First-principles data

compound	space group	theory	energy of mixing from NbP and TaP in the I41md structure [meV/atom]
tantalum niobium phosphide (Ta3NbP4)	C2, monoclinic	LDA	-0.015